First-principles data

We ran DFT-PBEsol on InAl5Sb6 (P3m1) (remark: doubtful) and found that its εs is 15.
As measured, unstrained CsCl (Pm-3m) has a static permittivity of 7.2 (infrared reflectivity oscillator fit). We ran DFT-PBEsol on alpha-CsCl (Pm-3m) (-1.5% biaxial strain in the (001) plane) and found that its εs is 8.
We ran DFT (LDA) on potassium bifluoride (I4/mcm) and found that its εs is 5.
When Ga2S2Te (I41md) (+3.6% biaxial strain in the (001) plane, other dimensions held) is calculated with DFT-PBEsol, the εs is 9.